{"compound": "AgCuSbO4", "space_group": "Imma", "method": "r2SCAN", "remark": "elastically unstable", "elastic constant (C11) [GPa]": 139, "elastic constant (C12) [GPa]": 59.8, "elastic constant (C13) [GPa]": 105, "elastic constant (C22) [GPa]": 301, "elastic constant (C23) [GPa]": 104, "elastic constant (C33) [GPa]": 170}
{"compound": "AgCu3F7", "space_group": "P-1", "method": "r2SCAN", "elastic constant (C45) [GPa]": -7.9, "elastic constant (C46) [GPa]": -1.0, "elastic constant (C56) [GPa]": -2.4}
{"compound": "SrTa4S8", "space_group": "C2/m", "method": "r2SCAN", "remark": "elastically unstable", "elastic constant (C44) [GPa]": -4.1, "elastic constant (C55) [GPa]": 16.3, "elastic constant (C66) [GPa]": 54.0, "elastic constant (C15) [GPa]": -1.0, "elastic constant (C25) [GPa]": -0.6, "elastic constant (C35) [GPa]": -0.3}
{"compound": "Y6CSe3S2", "space_group": "C2/m", "method": "r2SCAN", "elastic constant (C44) [GPa]": 71.2, "elastic constant (C55) [GPa]": 72.2, "elastic constant (C66) [GPa]": 60.7, "elastic constant (C15) [GPa]": -21.6, "elastic constant (C25) [GPa]": 22.1, "elastic constant (C35) [GPa]": 1.0}
{"compound": "Ca2MnPd7P3", "space_group": "I-4m2", "method": "r2SCAN", "elastic constant (C11) [GPa]": 188, "elastic constant (C12) [GPa]": 83.6, "elastic constant (C13) [GPa]": 104, "elastic constant (C33) [GPa]": 195, "elastic constant (C44) [GPa]": 45.8, "elastic constant (C66) [GPa]": 40.6}
{"compound": "AgSb2Se4", "space_group": "C2/m", "method": "r2SCAN+rVV10", "elastic constant (C46) [GPa]": -0.8}
{"compound": "BaMgMnS3", "space_group": "Cmcm", "method": "r2SCAN", "elastic constant (C11) [GPa]": 96.9, "elastic constant (C12) [GPa]": 33.7, "elastic constant (C13) [GPa]": 34.8, "elastic constant (C22) [GPa]": 89.3, "elastic constant (C23) [GPa]": 24.1, "elastic constant (C33) [GPa]": 84.1}
{"compound": "ZnSn4", "space_group": "I4/mmm", "method": "r2SCAN", "elastic constant (C11) [GPa]": 67.3, "elastic constant (C12) [GPa]": 47.2, "elastic constant (C13) [GPa]": 41.2, "elastic constant (C33) [GPa]": 79.4, "elastic constant (C44) [GPa]": 3.2, "elastic constant (C66) [GPa]": 30.0}
{"compound": "VMnPd4", "space_group": "Pmmm", "method": "r2SCAN", "elastic constant (C11) [GPa]": 263, "elastic constant (C12) [GPa]": 126, "elastic constant (C13) [GPa]": 81.8, "elastic constant (C22) [GPa]": 220, "elastic constant (C23) [GPa]": 158, "elastic constant (C33) [GPa]": 249}
{"compound": "RuW2Se4", "space_group": "P-1", "method": "r2SCAN", "elastic constant (C44) [GPa]": 21.2, "elastic constant (C55) [GPa]": 19.0, "elastic constant (C66) [GPa]": 23.9, "elastic constant (C14) [GPa]": 3.0, "elastic constant (C15) [GPa]": -3.2, "elastic constant (C16) [GPa]": 0.5}
{"compound": "VMoAs4", "space_group": "Cm", "method": "r2SCAN", "elastic constant (C44) [GPa]": 114, "elastic constant (C55) [GPa]": 98.3, "elastic constant (C66) [GPa]": 89.6, "elastic constant (C15) [GPa]": 5.4, "elastic constant (C25) [GPa]": 6.4, "elastic constant (C35) [GPa]": 1.0}
{"compound": "AgAl(SeO4)2", "space_group": "C2/m", "method": "r2SCAN", "elastic constant (C44) [GPa]": 27.3, "elastic constant (C55) [GPa]": 19.2, "elastic constant (C66) [GPa]": 44.5, "elastic constant (C15) [GPa]": 16.5, "elastic constant (C25) [GPa]": 14.3, "elastic constant (C35) [GPa]": 18.3}
{"compound": "Y2Mo2Ge2C", "space_group": "C2/m", "method": "r2SCAN", "elastic constant (C44) [GPa]": 105, "elastic constant (C55) [GPa]": 72.9, "elastic constant (C66) [GPa]": 73.2, "elastic constant (C15) [GPa]": 26.8, "elastic constant (C25) [GPa]": 1.6, "elastic constant (C35) [GPa]": -4.9}
{"compound": "monoclinic GaAlO3", "space_group": "C2/m", "method": "r2SCAN", "elastic constant (C44) [GPa]": 69.4, "elastic constant (C55) [GPa]": 94.8, "elastic constant (C66) [GPa]": 117, "elastic constant (C15) [GPa]": -20.3, "elastic constant (C25) [GPa]": 16.5, "elastic constant (C35) [GPa]": 13.9}
{"compound": "P2S3", "space_group": "P21/c", "method": "r2SCAN+rVV10", "elastic constant (C46) [GPa]": 1.7}
{"compound": "Pr2BiO2", "space_group": "I4/mmm", "method": "r2SCAN", "elastic constant (C11) [GPa]": 123, "elastic constant (C12) [GPa]": 58.5, "elastic constant (C13) [GPa]": 36.3, "elastic constant (C33) [GPa]": 102, "elastic constant (C44) [GPa]": 23.3, "elastic constant (C66) [GPa]": 48.4}